## AlCl3 adsorbed on bare CoSi2(111), ending in a Si-Co-Si trilayer, coverage 0.91 per nm², intact
r2SCAN+rVV10 results
E_def(surface): 0.11 eV
E_def(adsorbate): 1.80 eV
interaction energy of the strained adsorbate and surface in the distortion/interaction analysis: -3.72 eV
nonlocal correlation contribution to the adsorption energy (dispersion): -0.43 eV
adsorption ΔZPE: 0.01 eV
largest harmonic wavenumber of the adsorbed species: 527 1/cm

## NO adsorbed on a free monolayer of MoS2, coverage 0.72 per nm², intact
r2SCAN+rVV10 results
E_def(surface): 0.00 eV
E_def(adsorbate): 0.00 eV
interaction energy of the strained adsorbate and surface in the distortion/interaction analysis: -0.13 eV
nonlocal correlation contribution to the adsorption energy (dispersion): -0.09 eV
adsorption ΔZPE: 0.02 eV
largest harmonic wavenumber of the adsorbed species: 1917 1/cm

## SiH2(NHtBu)2 adsorbed on fluorinated monoclinic HfO2(-111), with 18.3 F per nm², molecular adsorbate, areal density 0.76 nm⁻²
r2SCAN+rVV10 results
remark: the surface is metastable, as it has a lower form; a bond of the surface opens
E_def(surface): 0.40 eV
E_def(adsorbate): 0.36 eV
interaction energy of the strained adsorbate and surface in the distortion/interaction analysis: -1.88 eV
nonlocal correlation contribution to the adsorption energy (dispersion): -0.66 eV

## GaMe3 adsorbed on amorphous Si2N2O with 1.7 NH2, 3.4 OH and 3.4 NH per nm², molecular adsorbate, areal density 0.85 nm⁻²
r2SCAN+rVV10 results
remark: one small patch, and a learned potential made the glass; the surface is metastable, as it has a lower form
E_def(surface): 0.20 eV
E_def(adsorbate): 0.17 eV
interaction energy of the strained adsorbate and surface in the distortion/interaction analysis: -1.37 eV
nonlocal correlation contribution to the adsorption energy (dispersion): -0.37 eV

## RuCpEt(CO)2 adsorbed on amorphous Al2O3 with 7.2 OH per nm², molecular adsorbate, areal density 0.90 nm⁻²
r2SCAN+rVV10 results
remark: one small patch, and a learned potential made the glass; the surface is metastable, as it has a lower form
E_def(surface): 0.26 eV
E_def(adsorbate): 0.09 eV
interaction energy of the strained adsorbate and surface in the distortion/interaction analysis: -1.34 eV
nonlocal correlation contribution to the adsorption energy (dispersion): -0.55 eV

## pyridine adsorbed on α-cristobalite SiO2(101) with 2.4 OSiMe3 and 2.4 OH per nm², coverage 0.61 per nm², intact
r2SCAN+rVV10 results
remark: one of several forms of this termination
E_def(surface): 0.26 eV
E_def(adsorbate): 0.01 eV
interaction energy of the strained adsorbate and surface in the distortion/interaction analysis: -1.06 eV
nonlocal correlation contribution to the adsorption energy (dispersion): -0.36 eV

## MoO2Cl2 adsorbed on Ru(0001), with a full layer of H in fcc hollows, coverage 0.99 per nm², intact
r2SCAN+rVV10 results
E_def(surface): 0.00 eV
E_def(adsorbate): 0.00 eV
interaction energy of the strained adsorbate and surface in the distortion/interaction analysis: -0.48 eV
nonlocal correlation contribution to the adsorption energy (dispersion): -0.36 eV
adsorption ΔZPE: 0.01 eV
largest harmonic wavenumber of the adsorbed species: 1027 1/cm

## pyridine adsorbed on bare monoclinic ZrO2(-111), molecular adsorbate, areal density 0.75 nm⁻²
r2SCAN+rVV10 results
E_def(surface): 0.26 eV
E_def(adsorbate): 0.03 eV
interaction energy of the strained adsorbate and surface in the distortion/interaction analysis: -1.70 eV
nonlocal correlation contribution to the adsorption energy (dispersion): -0.35 eV

## BF3 adsorbed on bare cubic TaN(100), distorted, coverage 0.65 per nm², intact
r2SCAN+rVV10 results
remark: the thin slab distorts; the surface is metastable, as it has a lower form
E_def(surface): 0.45 eV
E_def(adsorbate): 2.63 eV
interaction energy of the strained adsorbate and surface in the distortion/interaction analysis: -5.35 eV
nonlocal correlation contribution to the adsorption energy (dispersion): -0.25 eV
adsorption ΔZPE: 0.02 eV
largest harmonic wavenumber of the adsorbed species: 1255 1/cm

## NH2 adsorbed on hydroxylated β-Ga2O3(010), with 5.8 terminal OH and 5.8 bridging OH per nm², coverage 0.73 per nm², intact
r2SCAN+rVV10 results
E_def(surface): 0.30 eV
E_def(adsorbate): 0.05 eV
interaction energy of the strained adsorbate and surface in the distortion/interaction analysis: -1.28 eV
nonlocal correlation contribution to the adsorption energy (dispersion): -0.16 eV
adsorption ΔZPE: 0.12 eV
largest harmonic wavenumber of the adsorbed species: 3539 1/cm

## SiMe3(OMe) adsorbed on β-Si3N4(0001) with 6.0 NH2 and 6.0 NH per nm², coverage 0.67 per nm², intact
r2SCAN+rVV10 results
E_def(surface): 0.02 eV
E_def(adsorbate): 0.02 eV
interaction energy of the strained adsorbate and surface in the distortion/interaction analysis: -0.53 eV
nonlocal correlation contribution to the adsorption energy (dispersion): -0.30 eV

## Cu(111) with adsorbed NbF₅ and no other surface species or termination layer, molecular adsorbate, areal density 1.14 nm⁻²
r2SCAN+rVV10 results
E_def(surface): 0.01 eV
E_def(adsorbate): 0.43 eV
interaction energy of the strained adsorbate and surface in the distortion/interaction analysis: -1.01 eV
nonlocal correlation contribution to the adsorption energy (dispersion): -0.38 eV
adsorption ΔZPE: -0.02 eV
largest harmonic wavenumber of the adsorbed species: 702 1/cm

## HCHO adsorbed on bare Ge(100), with buckled dimers (p(2×2)), coverage 0.78 per nm², intact
r2SCAN+rVV10 results
E_def(surface): 0.52 eV
E_def(adsorbate): 2.13 eV
interaction energy of the strained adsorbate and surface in the distortion/interaction analysis: -4.05 eV
nonlocal correlation contribution to the adsorption energy (dispersion): -0.15 eV
adsorption ΔZPE: 0.10 eV
largest harmonic wavenumber of the adsorbed species: 3063 1/cm

## AlCl₃ on an initially clean (100) surface of TiN, molecular adsorbate, areal density 0.86 nm⁻²
r2SCAN+rVV10 results
E_def(surface): 0.46 eV
E_def(adsorbate): 0.93 eV
interaction energy of the strained adsorbate and surface in the distortion/interaction analysis: -4.40 eV
nonlocal correlation contribution to the adsorption energy (dispersion): -0.48 eV
adsorption ΔZPE: 0.04 eV
largest harmonic wavenumber of the adsorbed species: 684 1/cm

## CF adsorbed on Cl-terminated Si(100)-(2×1) with one Cl per dimer atom, molecular adsorbate, areal density 0.85 nm⁻²
r2SCAN+rVV10 results
remark: the gap nearly closes, so it's sensitive to the cell and method; at best metastable, as a reacted form is lower in r2SCAN+rVV10
E_def(surface): 1.28 eV
E_def(adsorbate): 0.03 eV
interaction energy of the strained adsorbate and surface in the distortion/interaction analysis: -2.33 eV
nonlocal correlation contribution to the adsorption energy (dispersion): -0.20 eV
adsorption ΔZPE: 0.08 eV
largest harmonic wavenumber of the adsorbed species: 1144 1/cm

## Hf(NEtMe)4 adsorbed on bare Cu2O(111), molecular adsorbate, areal density 0.81 nm⁻²
r2SCAN+rVV10 results
E_def(surface): 1.28 eV
E_def(adsorbate): 2.22 eV
interaction energy of the strained adsorbate and surface in the distortion/interaction analysis: -7.25 eV
nonlocal correlation contribution to the adsorption energy (dispersion): -1.32 eV